Simulation summary

## Cs₂MgPbTe₄ [I4̄2m]
PBEsol results
remark: doubtful: the gap is so narrow that the bands may be inverted
conduction-band effective mass: 0.34 m_e